Calculated properties

nitrogen substituting for oxygen in amorphous gallium zinc oxide with Ga:Zn = 2:1, O site originally coordinated by three Ga atoms at 1.86, 1.92 and 2.02 Å by r2SCAN (remark: a learned potential made the glass; not checked against measurements, and a related check on crystals missed; a single hole may be bound too weakly; one site in one model; includes a lasting rearrangement of the glass) => charge-state transition level (+1/0) under the CBM 1.44 eV, charge-state transition level (+1/0) referenced to the VBM 0.10 eV
an interstitial O2 molecule in amorphous In-Ga-Zn oxide (In:Ga:Zn = 4:1:1), mean over sites beside voids by HSE06 (relaxed in HSE06) (remark: a learned potential made the glass; not checked against measurements, and a related check on crystals missed) => charge-state transition level (0/-2) under the CBM 0.49 eV, charge-state transition level (0/-1) under the CBM 0.60 eV, charge-state transition level (-1/-2) under the CBM 0.39 eV
interstitial H in non-crystalline InGaZnO4, sample mean by HSE06 (relaxed in HSE06) (remark: a learned potential made the glass; not checked against measurements; the RPA puts such levels lower in energy; some of its traps are shallow in r2SCAN, and may ionise in a larger cell) => trap depth below E_C of the (+1/-1) level, with the energetically preferred site taken for each charge -0.53 eV
amorphous indium gallium zinc oxide (In:Ga:Zn = 1:3:6 in atomic ratio) with interstitial oxygen, at a site where it rests at charge 0 as a peroxide ion, with O bonded to Ga at 1.93 Å, Ga at 1.95 Å, and O bonded to Zn at 1.97 Å, Zn at 2.05 Å by HSE06 (relaxed in HSE06) (remark: a learned potential made the glass; not checked against measurements, and a related check on crystals missed; one site in one model; includes a lasting rearrangement of the glass) => charge-state transition level (0/-1) under the CBM 1.11 eV, charge-state transition level (-1/-2) under the CBM 1.34 eV, charge-state transition level (0/-1) referenced to the VBM 1.80 eV, charge-state transition level (-1/-2) referenced to the VBM 1.57 eV
amorphous indium gallium zinc oxide (In:Ga:Zn = 10:1:1 in atomic ratio) with interstitial oxygen, site that forms a peroxide in charge state 0, with one O bonded to In at 2.28 and 2.28 Å and the other to Ga at 1.92 Å and In at 2.23 and 2.60 Å by HISS (remark: a learned potential made the glass; not checked against measurements, and a related check on crystals missed; one site in one model; includes a lasting rearrangement of the glass) => charge-state transition level (0/-2) under the CBM 1.06 eV, charge-state transition level (0/-2) referenced to the VBM 1.88 eV
V_O in a-Ga-Zn-O (Ga:Zn = 5:1), sample mean by DD-PBE0 (remark: a learned potential made the glass; not checked against measurements) => trap depth below E_C of the (+2/0) level, with the energetically preferred site taken for each charge 0.87 eV
amorphous indium gallium zinc oxide (In:Ga:Zn = 1:3:2 in atomic ratio) with interstitial oxygen, site with a peroxide configuration at q = 0, O–Ga = 1.87 Å and O–Zn = 2.03 Å on one O, O–Zn = 2.13 Å and O–In = 2.20 Å on the other by HSE06 (relaxed in HSE06) (remark: a learned potential made the glass; not checked against measurements, and a related check on crystals missed; one site in one model) => charge-state transition level (-1/-2) under the CBM 1.50 eV, charge-state transition level (-1/-2) referenced to the VBM 1.36 eV
STHs (O-O peroxide defect, q = +2) in a-In-Ga-O (In/Ga = 2/1), residing within a few Å of an O atom with states at the top of the valence band, original first shell: 1 Ga at 1.88 Å, 2 In at 2.09 and 2.55 Å by HISS (remark: a learned potential made the glass; not checked against measurements, and a related check on crystals missed; one site in one model) => charge-state transition level (+2/0) under the CBM 1.59 eV, charge-state transition level (+2/0) referenced to the VBM 1.70 eV